DFT (PBEsol) run on AlGaAsSb in R3m, under +3% shear between [11-20] and [0001] finished: ΔE vs. the undeformed cell = 2.121 meV per atom, stress in shear = 0.882 GPa
r2SCAN meta-GGA run on bixbyite In2O3, (111) biaxial strain, ε = +1.5% finished: ΔE vs. the undeformed cell = 4.577 meV per atom, avg. in-plane stress (+ = tension) = 3.679 GPa